We ran r2SCAN+rVV10 on the reaction O-H* + MoO2Cl2 → O-MoO2Cl* + HCl at a full inhibitor layer of bis(dimethylamino)dimethylsilane (bound by SiMe2(NMe2)2 + H* → SiC4H12N* + C2H7N; 2.1 per nm²), less one molecule per cell, on amorphous SiO₂ surface with an OH density of 4.1 nm⁻² (simulation cell cross-section 1.45 nm²) (remark: an unconfirmed saddle; one patch of a glass that a learned potential made; the reference layer relaxed to a lower form; the slab has a lower form) and found that its Bader charge of the reacting O atom at the transition state is -1.42 e, its Bader charge of the reacting H atom at the transition state is 0.53 e, its Bader charge of the reacting Mo atom at the transition state is 2.56 e and its Bader charge of the reacting Cl atom at the transition state is -0.62 e.